Simulation summary

| Crystal | System | Theory | Result |
|---|---|---|---|
| otherwise clean A-face InP(111) in the 2×2 reconstruction | reaction C2H5* → H* + C2H4(g) (β-hydride elimination; the group's β H atom goes to a surface P atom that is bonded to its site) at two bonded surface atoms (In-C2H5 and bare P), slab model with a 1.80 nm² lateral cell | r2SCAN+rVV10 | formed H-P bond length in the final state (FS) 1.42 Å |
| otherwise clean GaP(110) surface | reaction SH* → S* + H* (decomposition of an adsorbed fragment; the group's H moves to a surface P atom that is three or more bonds from its site, and its S atom bonds to a surface Ga atom that is two bonds from its site) at two bonded surface atoms (Ga-SH and P-H), simulation box cross-sectional area: 1.25 nm2 | r2SCAN+rVV10 | equilibrium length of the product's newly created H-P bond 1.46 Å; equilibrium length of the product's newly created S-Ga bond 2.38 Å |